Computed values

Cd3HgS2Te2 (P3m1); B1WC; computed band gap: 0.55 eV
BaMgAsCl (P4/nmm); DFT (r2SCAN); lowest zone-center optical phonon frequency (negative if imaginary): 51.28 1/cm; direction-averaged optical dielectric constant: 5.843; zero-frequency electronic refractive index (directional average): 2.417; birefringence (ne − no): -0.273